compound  symmetry  case  method  result
CaIrAl4Si2  P4/mmm  Sr substituting for Ca, 1 in 4  rMS-RPBEl  electronic DOS in a window of about ±0.4 eV centered on the Fermi energy 0.211 states/eV per atom
V6TeSe  Pm-3  -  r²SCAN  electronic DOS in a window of about ±0.4 eV centered on the Fermi energy 0.607 states/eV per atom; VRH shear modulus G 107.2 GPa; isotropic Young's modulus in the Voigt–Reuss–Hill (VRH) scheme 270.4 GPa; excess enthalpy over a mechanical mixture of Pm3̄n V₃Te and Pm3̄n V₃Se 25.13 meV atom⁻¹; VRH Poisson's ratio 0.262; polycrystalline longitudinal sound velocity 6.569 km s⁻¹
TiWMo2Co12  P-6m2  -  vdW-DF3-opt1  electronic DOS in a window of about ±0.4 eV centered on the Fermi energy 0.934 states/eV per atom
BaRh₂Zn  R3m, rhombohedral  neutral Zn vacancy, 32 atoms per supercell  GGA-PBEsol  electronic DOS in a window of about ±0.4 eV centered on the Fermi energy 0.910 states/eV per atom
Ca₂Pt₇GaP₃  I4̄m2, tetragonal  neutral Pt vacancy (site 3 of 4), 26 atoms per supercell  GGA-PBEsol  electronic DOS in a window of about ±0.4 eV centered on the Fermi energy 0.360 states/eV per atom
TiNbWRu  Pmmm, orthorhombic  neutral Ti antisite on the Nb site, 32 atoms per supercell  HSE06  electronic DOS in a window of about ±0.4 eV centered on the Fermi energy 0.527 states/eV per atom
Ni₃GeS₄  I4̄2m, tetragonal  -  r²SCAN  electronic DOS in a window of about ±0.4 eV centered on the Fermi energy 0.732 states/eV per atom
CaV₂Ga₄  I4/mmm, tetragonal  neutral Ca antisite on the Ga site, 28 atoms per supercell  LDA  electronic DOS in a window of about ±0.4 eV centered on the Fermi energy 0.778 states/eV per atom